Ca2MgH6 (P-3m1) was studied in DFT-PBEsol, where its θ_D from elastic constants equals 711.9 K.
Na2InGaH4 (Amm2) (ε_[001] = +0.8%, uniaxial) was studied in DFT-r2SCAN, where its energy difference ΔE with respect to the unstrained lattice equals 0.124 meV/atom and its σ (uniaxial, tension positive) equals 0.306 GPa.
Within SOGGA11, wurtzite BP (ε_[0001] = -3.6%, uniaxial) is found to have a low-frequency dielectric constant of 10. When unstrained BP (phase not stated) is measured, the static permittivity is 11 (zero frequency).
Within DFT-r2SCAN, VCr3B8 (P6/mmm) is found to have a magnetic moment per atom of 0.5 μB per atom.
Within DD-RSH-CAM, Ag2ZnSiS2Se2 (C2) is found to have a computed minimum direct band gap of 2.366 eV.
Within vdW-DF3-opt2, BaNiF6 (R-3m) (-1% uniaxial strain along [1-100]) is found to have an average volume per atom of 13 Å³ per atom.
CrSbF6 (R-3) (under +1.5% shear between [1-100] and [0001]) was studied in DFT-r2SCAN (remark: doubtful: it relaxed to a cell whose proportions differ from the given one's by over 8%; without LO-TO splitting), where its top zone-centre optical mode equals 565 cm^-1.
Rh2CuPb (Fm-3m) was studied in optB86b-vdW, where its computed bandgap equals 0.0 eV.
Na2BrCl (Cmmm) was studied in DFT-PBEsol, where its one-third of the trace of the high-frequency dielectric tensor equals 2.181 and its orientationally averaged refractive index in the long-wavelength limit equals 1.477.
Pb2SiGe3 (Cm) was studied in DFT-HSE06, where its lowest Γ-point phonon frequency excluding acoustic modes (imaginary reported as negative) equals 42.53 cm^-1.
MnIn2S2Se2 (P1) was studied in SevenNet-l3i5 (machine-learned potential) (remark: without LO-TO splitting), where its top zone-centre optical mode equals 289 cm^-1.
HgSiS (Pmn2_1) was studied in DFT-PBEsol, where its average volume per atom equals 20 Å³ per atom.
Hf2V2CN2 (Imm2) was studied in PET-OMat-S (machine-learned potential), where its heat of formation equals -1.0 eV per atom.
Within PET-OMat-S (machine-learned potential), Fe3GaAl2 (P4/mmm) (ε_biax = -1.2% in the (001) plane) is found to have an energy difference ΔE with respect to the unstrained lattice of 1.754 meV/atom and an average in-plane stress (tensile positive) of -1.994 GPa.
La4Ti4SiGeO18 (Cm) was studied in DFT-r2SCAN (remark: doubtful), where its orientationally averaged effective hole mass (harmonic average) equals 2.812 m₀.
Within MACE-MPA-0 (machine-learned potential), Lu3CuO6 (P-1) (ε_[100] = +2%, uniaxial) is found to have an energy difference ΔE with respect to the unstrained lattice of 2.405 meV/atom and a σ (uniaxial, tension positive) of 3.058 GPa.